Simulation summary

| crystal | symmetry | system | method | work function [eV] |
|---|---|---|---|---|
| Mo1 Ni2 | I4/mmm | (001) facet, 21.5 Å slab | r2SCAN+rVV10 | 4.3 |